DFT results

At the PBEsol level, a 3-atom Cu cluster on bare TiN(111), ending in Ti (lowest form found, unreacted with the surface) (remark: the same calculation in r2SCAN+rVV10 missed its lab check; the slab's magnetism may be an artefact) shows an energy per atom relative to the bulk metal of 0.03 eV and a binding energy per atom against free atoms (positive if bound) of 4.05 eV.

According to ωB97M-V//ωB97X-D3(BJ), the product adduct in the gas-phase ligand-exchange reaction of Nb(CH3O)5 with Si2H6 to give NbH(CH3O)4 and CH3OSiH2SiH3 (S = 0) (remark: not checked against measurements) has an enthalpy at 298 K relative to the separated reactants of -16.5 kJ/mol.

At the r2SCAN ΔSCF on r2SCAN+rVV10 geometries level, a C atom (bonded to 2 H, O and C) of intact adsorbed BuOH on SiO2 (amorphous, dried, strained and exposed Si, free OH: 1.4/nm²) (adsorbate coverage of 0.69 per nm²) (remark: its lab check passed, but had no case like this; one small patch, and a learned potential made the glass; the surface is metastable, as it has a lower form) shows a core-level C 1s binding energy (from the vacuum level of the adsorbate-free surface, calibrated to one measured line) of 293.22 eV.

At the HSE06 on r2SCAN geometries level, an O atom (bonded to 4 In; 3.50 Å from the defect) at an O vacancy (charge 0; the missing O was bonded to 2 In and 1 Ga; nearest metals Ga at 1.6 Å, In at 2.2 Å, In at 2.6 Å, Ga at 3.0 Å and In at 3.6 Å) in non-crystalline In-Ga oxide of metal composition In:Ga = 3:1 (remark: such values missed their lab check; a learned potential made the glass) shows a quadrupole coupling C_Q of ¹⁷O of -2.34 MHz.

At the HSE06 level, a N2 molecule at an interstitial site in amorphous InGaZnO with an In:Ga:Zn ratio of 5:1:6 (at a site beside a void where it rests at charge 0 as an N2 molecule, with N bonded to Zn at 2.13 Å, and N bonded to In at 2.56 Å, Fermi level at the conduction band minimum, against N2 gas) (remark: a learned potential made the glass; not checked against measurements; without dispersion; one site in one model) shows a formation energy (charge 0) of 1.41 eV.

At the PBE0-D3(BJ)//ωB97X-D3(BJ) level, the gas-phase dissociation TaCl(NH2) → Ta(NH2) + Cl (remark: not checked against measurements; a ground state's spin is unsure) shows a bond dissociation energy at 0 K of 5.00 eV.

At the r2SCAN level, wurtzite AlN with Gd on 16.7% of the cation sites ((0001) film at 0% biaxial strain, one quasi-random Al40Gd8N48 cell, single domain) (remark: not checked against measurements) shows an elastic constant C11 of 312 GPa, an elastic constant C12 of 134 GPa, an elastic constant C13 of 113 GPa, an elastic constant C33 of 301 GPa and an elastic constant C44 of 92 GPa.

At the rev-vdW-DF2//r2SCAN+rVV10 level, the reaction N-H* + MoOF4 → N-MoOF3* + HF at a full inhibitor layer of acetylacetone (enol) (bound by Hacac + NH2* → C5H7O2* + NH3; 3.4 per nm²) on amorphous Si3N4 surface with 4.3 NH2 nm⁻² and 4.3 NH nm⁻² (in-plane cell area 1.16 nm²) (remark: not checked against measurements; from a constrained structure, not a true saddle; its edge-sharing tetrahedra may be unusually reactive; one patch of a glass that a learned potential made; the slab has a lower form) shows a transition-state energy (relative to the separated reactants) of 0.83 eV, an activation barrier (from the adsorbed state) of 1.95 eV and a shift of the transition-state energy by the inhibitor (inhibited less uninhibited surface, each at its best site) of 1.42 eV.

According to harmonic transition-state theory on r2SCAN+rVV10//rev-vdW-DF2, the elementary step Cu(cyclo[CH2CH2CHCHCH2CHCHCH])(ads) → Cu(ads) + cyclo[CH2CH2CHCHCH2CHCHCH](ads) on the Cu(111) surface (remark: the same calculation in rev-vdW-DF2 missed its lab check on barriers; DFT didn't follow the whole path) has a log10 of the forward rate constant in s⁻¹ (200 °C) of 6.4, a log10 of the forward rate constant in s⁻¹ (300 °C) of 7.4, a log10 of the forward rate constant in s⁻¹ (400 °C) of 8.0 and a log10 of the backward rate constant in s⁻¹ (300 °C, per site at unit coverages) of 10.9.

At the ωB97M-V//ωB97X-D3(BJ) level, the gas-phase bond fission of PO2Br yielding POBr + O (remark: not checked against measurements) shows a bond dissociation energy at 0 K of 4.82 eV.

At the r2SCAN+rVV10//rev-vdW-DF2 level, the sublimation 1/2 Al2(C7H17N2)2H4(s) → AlC7H19N2(g) (C7H17N2 has SMILES CN(C)CC(C)(C)C[NH-]) (hypothetical molecular crystal isostructural with its gallium counterpart, space group P21/c, 2 formula units per primitive cell) (remark: the same calculation in rev-vdW-DF2 missed its lab check on differences between like compounds) shows a static sublimation energy (no vibrations) of 121.1 kJ/mol and a sublimation enthalpy at 298 K (estimated as the static energy minus 2RT) of 116.1 kJ/mol.

According to HSE06, Ge_Ga in β-Ga2O3 in C2/m, monoclinic (Wyckoff letter i, multiplicity 4, bonded to 4 O, mean bond length 1.85 Å) has a distance from the Ge atom to its nearest neighbour, O (charge +1) of 1.75 Å and a displacement of the Ge atom from the lattice site (charge +1) of 0.01 Å.